First-principles data

We ran HSE06 on r2SCAN geometries on an O atom (bonded to 1 In and 3 Zn; 2.60 Å from the defect) at an O vacancy holding one H (charge -1; as H on metal; the missing O was bonded to 2 In and 2 Zn; nearest metals Zn at 1.6 Å, Zn at 2.2 Å, In at 2.3 Å, In at 2.6 Å and Zn at 3.1 Å) in amorphous InGaZnO4 (remark: such values missed their lab check; a learned potential made the glass; it may ionize in a larger cell; metals trap two of the electrons, and in HSE06 such forms are almost never as stable as charge +1; includes a lasting rearrangement of the glass) and found that its ¹⁷O QCC (C_Q) is 1.45 MHz.